Computed values

extra S atom at the dangling bond of a Si atom bound to three C atoms near the interface of SiO₂ on the (0001) and (000-1) faces of 4H-SiC, distance from interface 1 0.8 Å, within 4H-SiC, (0001) Si-face in contact with SiO₂
functional: HISS
remark: one site in one model; shallow levels aren't counted; a lower structure may be missing; the passivant also bonds to other atoms; its rebonding leaves an atom further out short of a bond; its depth differs with its charge
stable charge state q at EF = EV (4H-SiC): 1 e
q(EF = EC), 4H-SiC: -1 e